Calculated properties

With PBEsol, we obtain for monoclinic Se (space group C2/m) (at 4.5 GPa) an average band velocity magnitude at E_F of 6.324 10⁵ m/s.

With rev-vdW-DF2, we obtain for trigonal AlBNSb (space group P3m1) (remark: doubtful) an average band velocity magnitude at E_F of 9.041 10⁵ m/s.

With PBE, we obtain for cubic ZnTiRh2 (space group Fm-3m) an average band velocity magnitude at E_F of 4.351 10⁵ m/s.

Calculations on orthorhombic VTiSi2 (space group Cmmm) (on the lattice of HfTiSi2) with vdW-DF-cx (remark: doubtful) yield an average band velocity magnitude at E_F of 2.742 10⁵ m/s.